Simulation summary

| formula | space group | method | result |
|---|---|---|---|
| TiNbB4 | P6/mmm, #191 | DFT-r2SCAN | NN B–B separation 1.77 Å; closest Ti–B contact distance 2.37 Å; closest Nb–B contact distance 2.45 Å |
| FrSc(SeO4)2 | P-3, #147 | DFT-r2SCAN | closest Se–O contact distance 1.62 Å; closest Sc–O contact distance 2.09 Å; closest Fr–O contact distance 3.25 Å |
| Sc7Ir2S2 | Imm2 | DFT-r2SCAN | closest Sc–Ir contact distance 2.60 Å; closest Sc–S contact distance 2.66 Å |
| Ba4HfNb9O18 | P4/mmm, #123 | DFT-r2SCAN | closest Nb–O contact distance 1.97 Å; closest Hf–O contact distance 2.08 Å; closest Ba–O contact distance 2.86 Å |
| Rb2TeI2Br4 | I4/mmm, #139 | r2SCAN+rVV10 | closest Te–Br contact distance 2.71 Å; closest Te–I contact distance 2.93 Å; closest Rb–I contact distance 3.86 Å |
| ZrCr2Al5 | I4/mmm, #139 | DFT-r2SCAN | closest Cr–Al contact distance 2.62 Å; closest Zr–Al contact distance 2.87 Å |
| Cs2PbPdCl6 | Fm-3m, #225 | r2SCAN+rVV10 | closest Pd–Cl contact distance 2.50 Å; closest Pb–Cl contact distance 2.79 Å; closest Cs–Cl contact distance 3.75 Å |
| MgIn2F4 | I4/mmm | DFT-r2SCAN | closest Mg–F contact distance 1.97 Å; closest In–F contact distance 2.79 Å |
| Ca2Mg5Ag4 | Fmmm | DFT-r2SCAN | closest Mg–Ag contact distance 2.75 Å; NN Mg–Mg separation 2.86 Å; closest Ca–Ag contact distance 3.35 Å |
| Ag2ZnSeBr2 | Cmc2_1, #36 | r2SCAN+rVV10 | closest Zn–Se contact distance 2.37 Å; closest Zn–Br contact distance 2.49 Å; closest Ag–Se contact distance 2.54 Å |
| Ba2AgAu4In3 | P-4m2, #115 | DFT-r2SCAN | closest Au–In contact distance 2.76 Å; closest Ag–Au contact distance 2.82 Å; closest Ba–Au contact distance 3.68 Å |
| Yb3Fe5O12 | Ia-3d, #230 | r2SCAN+U | closest Fe–O contact distance 1.86 Å; closest Yb–O contact distance 2.34 Å |
| Re2O4Cl5 | P1, #1 | r2SCAN+rVV10 | closest Re–O contact distance 1.66 Å; closest Re–Cl contact distance 2.19 Å |
| NaIn2AcBr6 | R3, #146 | r2SCAN+rVV10 | closest Na–Br contact distance 2.91 Å; closest Ac–Br contact distance 3.01 Å; closest In–Br contact distance 3.27 Å |
| NiCu5Ga2 | P4/mmm, #123 | DFT-r2SCAN | NN Cu–Cu separation 2.53 Å; closest Cu–Ga contact distance 2.53 Å; closest Ni–Ga contact distance 2.53 Å |
| RhPdCuGe | F-43m | DFT-r2SCAN | closest Pd–Cu contact distance 2.59 Å; closest Rh–Cu contact distance 2.59 Å; closest Rh–Ge contact distance 2.59 Å |
| Ca(BF4)2 | C2/m | r2SCAN+rVV10 | closest B–F contact distance 1.40 Å; closest Ca–F contact distance 2.32 Å |
| Hf4Ni2S | C2/m, #12 | DFT-r2SCAN | NN Ni–Ni separation 2.45 Å; closest Hf–S contact distance 2.49 Å |
| SrAlSn | P-6m2, #187 | DFT-r2SCAN | closest Al–Sn contact distance 2.64 Å; closest Sr–Al contact distance 3.28 Å; closest Sr–Sn contact distance 3.45 Å |
| Na2NiRh3F12 | R-3m, #166 | r2SCAN+U | closest Rh–F contact distance 1.99 Å; closest Ni–F contact distance 2.00 Å; closest Na–F contact distance 2.40 Å |
| K3Y2AcO6 | C2/m, #12 | DFT-r2SCAN | closest Y–O contact distance 2.29 Å; closest Ac–O contact distance 2.49 Å; closest K–O contact distance 2.67 Å |
| Nb2NiZn3 | P6_3/mmc, #194 | DFT-r2SCAN | closest Ni–Zn contact distance 2.46 Å; closest Nb–Zn contact distance 2.87 Å |
| KMnPuBr6 | P-31c, #163 | r2SCAN+U+rVV10 | closest Mn–Br contact distance 2.70 Å; closest Pu–Br contact distance 2.87 Å; closest K–Br contact distance 3.22 Å |
| ordered CuIn0.5Ga1.5 | P-4m2, #115 | DFT-r2SCAN | closest Cu–Ga contact distance 2.50 Å; closest Cu–In contact distance 2.61 Å |
| Cs2CdSnF6 | P4/mmm, #123 | DFT-r2SCAN | closest Cd–F contact distance 2.19 Å; closest Sn–F contact distance 2.31 Å; closest Cs–F contact distance 3.18 Å |
| CoRh | P-6m2, #187 | DFT-r2SCAN | closest Co–Rh contact distance 2.58 Å |
| KAlGe3O8 | Cm, #8 | DFT-r2SCAN | closest Ge–O contact distance 1.80 Å; closest Al–O contact distance 1.87 Å; closest K–O contact distance 2.81 Å |
| CsY5S8 | C2/m, #12 | r2SCAN+rVV10 | closest Y–S contact distance 2.65 Å; closest Cs–S contact distance 3.64 Å |
| TiRhSn | P-62m, #189 | DFT-r2SCAN | closest Rh–Sn contact distance 2.67 Å; closest Ti–Rh contact distance 2.82 Å |
| Y2CoRhAl4 | Amm2, #38 | DFT-r2SCAN | closest Co–Al contact distance 2.43 Å; closest Rh–Al contact distance 2.55 Å; closest Y–Co contact distance 2.77 Å; closest Y–Rh contact distance 2.80 Å |
| Cu2PtO5 | C2/c | DFT-r2SCAN | closest Cu–O contact distance 1.89 Å; closest Pt–O contact distance 1.96 Å |
| Y2Ni2GeSi | P-6m2, #187 | DFT-r2SCAN | closest Ni–Ge contact distance 2.31 Å; closest Ni–Si contact distance 2.31 Å; closest Y–Ni contact distance 3.04 Å |